DFT results

DFT (r2SCAN) predicts that tetragonal CoRh3Ga2 (P4/mmm) has a nearest-neighbour Rh–Ga distance of 2.55 angstrom and a nearest-neighbour Co–Rh distance of 2.60 angstrom.
DFT (r2SCAN) predicts that PdPt6Cu5 (P2/m) has an interband contribution to ε2 at 0.5 eV of 122, an interband contribution to ε2 at 0.75 eV of 60, an interband contribution to ε2 at 1 eV of 42, an interband contribution to ε2 at 1.25 eV of 34, an interband contribution to ε2 at 1.5 eV of 28 and an interband contribution to ε2 at 2 eV of 18.
hybrid DFT (HSE06) gives orthorhombic Ra2NpS4 (Pbam) a calculated VBM–CBM gap of 2.42 eV.
DFT (r2SCAN) predicts that orthorhombic BaPd2Ge (Pmmn) has an interband contribution to ε2 at 0.5 eV of 20, an interband contribution to ε2 at 0.75 eV of 34, an interband contribution to ε2 at 1 eV of 24, an interband contribution to ε2 at 1.25 eV of 19, an interband contribution to ε2 at 1.5 eV of 15 and an interband contribution to ε2 at 2 eV of 12.
DFT (r2SCAN) predicts that hexagonal Ti2MnAl3 (P6_3/mmc) has a main component Vzz of the EFG tensor at Ti of 0.58 ×10²¹ V/m², a Ti quadrupolar asymmetry parameter ηQ of 0.92, an unsigned quadrupole coupling constant (QCC) of Ti of 3.44 MHz, a highest ν_NQR(Ti) of 0.670 MHz, a main component Vzz of the EFG tensor at Mn of 1.01 ×10²¹ V/m² and a Mn quadrupolar asymmetry parameter ηQ of 0.62.
r2SCAN+rVV10 predicts that trigonal LiTlOsCl6 (P-31c) has a net magnetization of 0.00 μB/atom.
DFT (r2SCAN) predicts that Ca2Pd4As3 (I-4m2) has a density of states at the Fermi level of 0.37 per eV per atom.
DFT (r2SCAN) predicts that orthorhombic V12Sn3P (Pmmm) has a highest spin moment in any atom-centred sphere of 1.19 μB.
DFT (r2SCAN) predicts that monoclinic Ni3Sb2Se2 (C2/m) has a hyperbolic window width of 0.00 eV and an absorptive part ε2 of the interband dielectric function averaged from 800 to 2500 nm of 43.
DFT (r2SCAN) gives monoclinic Y2Ru2Sn (C2/c) a shear modulus G of 40.4 GPa, a modulus of elasticity of 108 GPa, a negative ratio of transverse to axial strain of 0.33, a D_calc of 7.68 g/cm3, a bulk modulus B of 106 GPa and a universal anisotropy index (5G_V/GR + KV/KR − 6) of 0.39.
DFT (r2SCAN) gives orthorhombic YFe2C2 (Fddd) an absorptive part ε2 of the interband dielectric function averaged from 800 to 2500 nm of 25.
r2SCAN+U predicts that hexagonal Ba5Mn3O12Cl (P6_3/m) has a calculated lowest direct bandgap of 2.16 eV.